Simulation summary

Task: estimate the DFT (r2SCAN) result for the (01-12) facet of Sr3Pd2Cu (space group P-3m1).
Answer: workfunction 2.39 eV

Q: What does r²SCAN+rVV10 give for the (111) facet of CaSn2S4 (space group Cmmm)?
A: The workfunction is 5.04 eV.